DFT results

Within PBEsol (partly with r²SCAN force constants) + T-matrix and Boltzmann transport, Ta on Al's site in zinc-blende AlAs (F-43m) (neutral, 2 unpaired electrons, 1e20 defects/cm³) (remark: the same calculation in r2SCAN missed its lab check; leaves out scattering by the defect's spin or reorientation) is found to have a mean inverse phonon lifetime at 0.5 THz from defect-induced force-constant changes alone of 0.022 ns⁻¹, a mean inverse phonon lifetime at 1 THz from defect-induced force-constant changes alone of 0.44 ns⁻¹, a mean inverse phonon lifetime at 1.5 THz from defect-induced force-constant changes alone of 3.2 ns⁻¹, a mean inverse phonon lifetime at 2 THz from defect-induced force-constant changes alone of 24 ns⁻¹, a mean inverse phonon lifetime at 3 THz from defect-induced force-constant changes alone of 46 ns⁻¹ and a mean inverse phonon lifetime at 4 THz from defect-induced force-constant changes alone of 39 ns⁻¹.